Formula	Symmetry	Case	Theory	Remark	Result
In–N bond cleavage in InCl₂(H₂O)-NHIn(OH)₂(H₂O) (a cluster model of InN) by HF₂⁻ in aqueous solution	-	3 additional explicit H₂O, etchant at 1 mol L⁻¹, path starting with binding of the new group at the metal center	B3LYP-D4/C-PCM	this method missed its lab check; the metal has fewer neighbors than in many solids, so may react far more easily than its film; the metal may hold too few waters; ωB97M-V's barriers on metals are below measured ones; forms with a further bridge, which can be much lower, were left out	increase in Gibbs energy at 25 °C across the pair of points setting the barrier in ωB97M-V 68.5 kJ mol⁻¹
Ru(0001), with a quarter layer of O in hcp hollows (2×2)	-	C atom (bonded to 3 H and C; one of 2 alike) of intact adsorbed SiH3(NEt2), coverage 0.99 per nm²	PBEsol ΔSCF on r²SCAN+rVV10 geometries	its lab check passed, but had no case like this; at best metastable, as a reacted form is lower; the hole is probably overscreened in this small cell	BE(C 1s) relative to the Fermi edge with single-line experimental calibration 284.36 eV
Au	Fm-3m	P on Au's site	DFT (r2SCAN)	the same calculation in PBEsol missed its lab check	relaxation volume ΔV_rel 1.3 Å^3; formation energy sensitivity to equibiaxial tensile strain in the (111) plane, ∂E_form/∂ε -7 meV/%; dE_f/dε for uniaxial stress ∥ [100] (ε > 0 in tension, min. over orientations) -4 meV/%; strain derivative of the defect formation energy for uniaxial stress along [100] (tensile strain positive), maximum over defect orientations 1 meV/%
As(C₃H₃O₄)₂(OH)₄⁻ (aq)	-	octahedral, singlet, ligand bound by 2 carboxyl O, protonated at carboxyl O ×2; ligand, in any protonation state: malonate	ωB97M-V/SMD//B3LYP-D4 with 12 explicit outer waters	-	total IAO charge on the outer water molecules -0.23 e
Sb_Si substitutional defect at the coincidence-site-lattice interface of Si-terminated CoSi₂(111) and Ti(0001)	-	most compressed Si site substituted, 0.86 nm² of interface per solute atom, supercell of 7:12 surface unit cells, rotated 10.9°, strain on Ti -2.2% and -2.2%	DFT (r2SCAN)	not checked against measurements; an idealized interface, with no sites tried inside the Ti; the partner has distorted; the host has moments that may be an artifact; the interface was relaxed in a higher electronic state	E_seg relative to a substitutional site in bulk CoSi₂ (negative if bound) 0.10 eV
cubic GaAs	-	Pd_{Ga}, charge 0, spin 3/2, about Td symmetry, nucleus: As with 4 Ga at 2.45 to 2.46 Å, 6.18 Å from the atom with the most spin, mean of 12 alike	r²SCAN on HSE06 geometries	the ground state is unsure; the isotropic part lacks core polarization; in a test radical the isotropic part was over 25% off the all-electron value	⁷⁵As isotropic hyperfine coupling constant a_iso 14.4 MHz; ⁷⁵As dipolar hyperfine coupling A_dip (A∥ = A_iso + 2A_dip) 4.17 MHz
Al3Sc	Pm-3m	L12 structure, in compression along [111], other stresses relaxed	DFT (r2SCAN)	past the first instability in r2SCAN	dilatation ΔV/V0 at an applied compressive strain of 14% -6.6 %; dilatation ΔV/V0 at an applied compressive strain of 16% -6.3 %; dilatation ΔV/V0 at an applied compressive strain of 18% -5.5 %; dilatation ΔV/V0 at an applied compressive strain of 19% -5.2 %; dilatation ΔV/V0 at an applied compressive strain of 20% -4.4 %; dilatation ΔV/V0 at an applied compressive strain of 22% -0.3 %
a-InGaZnO (In:Ga:Zn = 1:1:4)	-	O atom (bonded to 1 Ga and 3 Zn at 1.83 to 2.46 Å), defect-free quenched configuration #6	DFT (r2SCAN)	such values missed their lab check; a learned potential made the glass	electric quadrupole coupling constant C_Q of the O-17 nucleus 4.26 MHz; quadrupolar asymmetry parameter ηQ 0.30